PBE predicts that AlB2-type LuSi2 has a lattice constant a of 4.085 Å, a lattice constant c of 3.782 Å, a density of 7.024 g/cm³, a mean distance to the nearest neighbour of 2.580 Å and a shortest distance between two atoms of 2.358 Å. Experiment gives it a = 3.745, c = 4.05 Å (AlB2 type). Experiment gives LuSi2 (phase not stated) a density of 7.8 g/cm³ (X-ray).

PBEsol predicts that nickel incorporated on the silver sublattice (NiAg) in intermetallic Li2AgIn (F-43m) (on 1 of 8 sublattice sites) has a lattice constant a of 6.441 Å, a mean distance from the doped site to its 8 nearest neighbours of 2.677 Å and a change in volume per atom of -2.014 %.

PBEsol gives cubic AlF3 a lattice constant a of 3.614 Å.

r2SCAN gives chlorine incorporated on the sulfur sublattice (ClS) (site 4 of 5) in Ba4S5Se3 (P1) (on 1 of 15 sublattice sites) a lattice constant a of 4.860 Å, a lattice constant b of 9.224 Å, a lattice constant c of 9.564 Å, a mean distance from the doped site to its nearest neighbour of 2.879 Å and a change in volume per atom of -0.025 %.

PBEsol predicts that Cu3Au-type Cu3Pt has a lattice constant a of 3.668 Å. When it is measured, a = 3.682 Å (ordered Cu3Au type).

PBE+D3(BJ) predicts that P substituting for Te (next to 3 Ga) in InGa3Te2Se2 (P3m1) (1 in 8) has a lattice constant a of 3.951 Å, a lattice constant c of 16.14 Å, a mean distance from the doped site to its 3 nearest neighbours of 2.341 Å and a change in volume per atom of -3.093 %.

rev-vdW-DF2 predicts that bismuth incorporated on the tellurium sublattice (BiTe) in MoPtSe3Te (P3m1) (on 1 of 4 sublattice sites) has a lattice constant a of 3.503 Å, a lattice constant c of 12.44 Å, a mean distance from the doped site to its 3 nearest neighbours of 2.877 Å and a change in volume per atom of -1.414 %.

PBEsol predicts that barium nickel tantalum oxide (Ba3NiTa2O9) (P-3m1) has a lattice constant a of 5.717 Å and a lattice constant c of 7.038 Å. In experiments on it, a = 5.755, c = 7.075 Å (1:2 ordered hexagonal perovskite).